crystal; space group; case; functional; remark; formation energy [eV]
tetragonal InGaAl2Sb4; P-42m, no. 111; neutral vacant antimony site, 32-atom supercell, elemental reference states; r²SCAN; -; 0.41
orthorhombic BaLaNO; Pmc2_1, no. 26; neutral vacant nitrogen site, 32-atom supercell, elemental reference states; r²SCAN; -; 2.75
CaInVF6; P312; neutral Xe interstitial, 27-atom cell, from the pure elements; r²SCAN; doubtful: it includes the strain energy of another functional's geometry; 1.94
SrCu; Pnma; neutral B interstitial, 32-atom cell, Cu-rich; r2SCAN+SOC; doubtful: it includes the strain energy of another functional's geometry; 1.18
tetragonal Ni2AuIn; P4/mmm, no. 123; neutral vacant nickel site, 32-atom supercell, elemental reference states; MACE-MPA-0 (machine-learned potential); -; 0.27
SnGe5; Pmm2; neutral Ge-on-Sn antisite, 24-atom cell, Sn-rich; vdW-DF3-opt1; doubtful: it includes the strain energy of another functional's geometry; -0.16
monoclinic BiSBr; P2_1/m, no. 11; neutral vacant sulfur site, 24-atom supercell, elemental reference states; r2SCAN+D3(BJ); -; 1.70
rhombohedral Sr2Pd3Ge; R-3m, no. 166; neutral antisite palladium on the germanium sublattice, 24-atom supercell, elemental reference states; HSE; doubtful: it includes the strain energy of another functional's geometry; -0.13
Na2AgP; Cmcm; neutral H interstitial, 32-atom cell, from the pure elements; AM05; doubtful: it includes the strain energy of another functional's geometry; 0.74
monoclinic TaMo3Se4Te4; Cm, no. 8; neutral vacant molybdenum site (site 1 of 3), 24-atom supercell, elemental reference states; HSE; doubtful: it includes the strain energy of another functional's geometry; 4.04
tetragonal Cs2RhF4Cl2; I4/mmm, no. 139; neutral vacant chlorine site, 36-atom supercell, elemental reference states; PET-OMat-S+D3(BJ) (machine-learned potential); -; 1.66
orthorhombic In5GaP4Sb2; C222, no. 21; neutral vacant indium site (site 1 of 3), 24-atom supercell, elemental reference states; MACE-MPA-0 (machine-learned potential); -; 1.48